Computed values

Compound, Symmetry, System, Functional, Remark, Result, experiment
(0001)-oriented Zr3C2 surface, "R-3c, rhombohedral", 10.7 Å thick film, PBEsol, -, electron work function 4.36 eV, -
(110)-oriented potassium triselenide surface, "Cmc21, orthorhombic", 12.0 Å thick film, LDA, -, VBM depth below vacuum 4.42 eV, -
C15 NbCr2, "Fd-3m, cubic", -, PBEsol, doubtful, electronic DOS in a window of about ±0.4 eV centered on the Fermi energy 1.013 states/eV per atom, -
(111)-oriented vacancy-ordered double perovskite cesium hexaiodoplatinate surface, -, 6.5 Å thick film, r2SCAN, -, average distance from each atom to its closest neighbor 2.977 Å; slab thickness between the outermost nuclei 3.137 Å; separation of the closest pair of atoms 2.702 Å, -
InGa2AlO6, "R3, rhombohedral", "Pb incorporated on the In sublattice, substituted fraction x = 1/4", r2SCAN, -, total spin moment per cell 1 Bohr magnetons; highest spin magnetic moment among all atomic sites 0.252 Bohr magnetons, -
(11-20)-oriented Al2NP surface, "R3m, rhombohedral", 6.9 Å thick film, PBEsol, -, VBM depth below vacuum 5.27 eV, -
Ti3MoAl8, "Imm2, orthorhombic", "neutral antisite Ti on the Al sublattice (site 1 of 8), 24-atom simulation cell, with respect to the elemental phases", r2SCAN, -, formation energy 0.10 eV, -
Cd2AsCl, "R3m, rhombohedral", "S incorporated on the As sublattice, +2.4% biaxial strain in the (0001) plane (indexed on the ordered cell), 25% S doping", PBEsol, -, lattice parameter a 4.509 Å; c-axis length 19.89 Å; average bond length at the dopant site (4 nearest neighbors) 2.612 Å; relative change in volume per atom -0.449 %, -
(110)-oriented cubic zinc telluride surface, -, 17.5 Å thick film, PBE, -, calculated E_gap 1.45 eV, bulk ZnTe (F-43m): band gap 2.2 eV (approximate)
IrCo2NiAl4, Pmmm, "Cu substituting for Co (site 1 of 2), 25% Cu", PBE, -, electronic DOS in a window of about ±0.4 eV centered on the Fermi energy 0.455 states/eV per atom; total spin moment per cell 0.004 Bohr magnetons; highest spin magnetic moment among all atomic sites 0.002 Bohr magnetons, -
FeNiB2, "Pmn21, orthorhombic", -, PBEsol, -, mean atomic volume 7.7 Å³ per atom, -
(11-20)-oriented Sb2InP3 surface, "P-6m2, hexagonal", 9.2 Å thick film, PET-MAD-S 1.6 (machine-learned potential), -, surface energy σ 0.17 J/m², -
ScVSi2S2, "P4mm, tetragonal", "neutral S vacancy (next to 4 Sc and 1 V), 24-atom simulation cell, with respect to the elemental phases", PBE, -, formation energy 2.56 eV, -
Ag3Cu3Sn2, "Pm, monoclinic", "Ni incorporated on the Ag sublattice (site 1 of 3), doped with 8.33% nickel", LDA, -, electronic DOS in a window of about ±0.4 eV centered on the Fermi energy 0.283 states/eV per atom, -
Ba2LaSbO6, "C2/m, monoclinic", -, PBEsol, -, lattice parameter a 10.51 Å; cell length b 6.071 Å; c-axis length 6.139 Å; density ρ 6.548 g/cm^3; average distance from each atom to its closest neighbor 2.188 Å; angle between the a and c axes of the conventional cell 125.2 degrees, -
ordered Sr0.375Ca0.625, "I4/mmm, tetragonal", -, PBE, -, mean atomic volume 46.7 Å³ per atom, -
HfTiSi4, F222, -, PET-MAD-S 1.6 (machine-learned potential), -, bulk modulus K 133 GPa, -
NiCu2Al4, "R3m, rhombohedral", -, PBE, -, electronic DOS in a window of about ±0.2 eV centered on the Fermi energy 0.436 states/eV per atom, -
Li2Bi2Se3S, Imm2, "(100) surface, 11.2 Å film", PBE0@PBE, -, electron affinity 3.52 eV, -
SnSi, F-43m, -, revPBE, -, mean atomic volume 28.3 Å³ per atom, -
InGaAlP3, Imm2, "Sn substituting for P (next to 2 Al and 2 In), 1 in 15", LDA, doubtful: it includes the strain energy of another functional's geometry, ΔE_sub 2.35 eV, -
SnHf2GeO8, "P2, monoclinic", -, PBEsol, -, ΔE_mix vs. P2 SnGe3O8 and P2 SnHf3O8 13.58 meV/atom, -
(11-20)-oriented Ga2Al3AsSb4 surface, "R3m, rhombohedral", 6.4 Å thick film, PBEsol+D3, doubtful: it includes the strain energy of another functional's geometry, surface energy σ 0.80 J/m², -
MnSb, P63/mmc, "(11-20) surface, 6.0 Å film", PBEsol, -, surface energy σ 1.23 J/m², -
InGaS2, P-6m2, "neutral In vacancy, 32-atom cell, from the pure elements", MACE-MPA-0+D3(BJ) (machine-learned potential), -, formation energy 2.75 eV, -
(0001)-oriented α-quartz beryllium fluoride surface, -, 12.2 Å thick film, PBE0@PBE, -, calculated Eg (direct) 10.20 eV, -
La2Zn6Ge3, "P-62m, hexagonal", -, PBEsol, -, heat of formation -0.48 eV per atom, -
thallium metavanadate, "Pbcm, orthorhombic", "P incorporated on the O sublattice (site 3 of 3), substituted fraction x = 1/24", PBEsol, -, lattice parameter a 5.442 Å; cell length b 10.62 Å; c-axis length 5.759 Å; average distance from the dopant site to its nearest neighbor 2.237 Å; relative change in volume per atom 2.091 %, -
(001)-oriented B11 TiCu surface, -, 17.5 Å thick film, PET-OMAD-S (machine-learned potential), -, surface energy σ 2.58 J/m², -
ordered Mg0.5Zn0.5Se, "P3m1, trigonal", "neutral antisite Se on the Zn sublattice, in-plane strain: -0.8% biaxial, plane: (0001), cell size: 36 atoms, μi = μi(pure element)", PBE, doubtful: it includes the strain energy of another functional's geometry, formation energy 3.14 eV, -
Co3Ge2, "P-6m2, hexagonal", -, PBE, -, electronic DOS in a window of about ±0.2 eV centered on the Fermi energy 0.854 states/eV per atom; spin polarization near the Fermi level -26.53 %; highest spin magnetic moment among all atomic sites 0.820 Bohr magnetons, -
Sc4InN5, C2/m, "neutral N vacancy (next to 1 In and 5 Sc), 30-atom cell", PBEsol, -, mean outward relaxation of the nearest neighbours around the defect 0.056 Å; largest displacement magnitude among host-lattice atoms 0.188 Å, -